{"formula": "monoclinic Pb₅MgSe₆", "sg": "C2/m", "xc": "HSE06", "cell volume per atom [A^3/atom]": 27.9}
{"formula": "tetragonal ZrMnRh₂", "sg": "P4/mmm", "xc": "MS-B86bl", "cell volume per atom [A^3/atom]": 15.7}